formula & symmetry & theory & remark & ΔE$_f$ [eV atom⁻¹] \\
\hline
HfMoTi$_2$O$_8$ & P422 & PBEsol & doubtful: it includes the strain energy of another functional's geometry & -2.8 \\
SrPbRu$_2$O$_6$ & Pmn2$_1$ & PBE & - & -1.4 \\